Calculated properties

compound, symmetry, functional, volume [Å³/atom]
C4 Li2 N2 Ta2 Zr3, "P-3m1, trigonal", DFT-r2SCAN, 11.4